Compound  Space group  Functional  Result
La2AlRuO6  R-3  rSCAN  spin polarization P close to the Fermi level -99.81 %; maximum site-projected spin moment 0.743 μB
PtAgAu2  P2/m  rSCAN  calculated bandgap energy 0.0 eV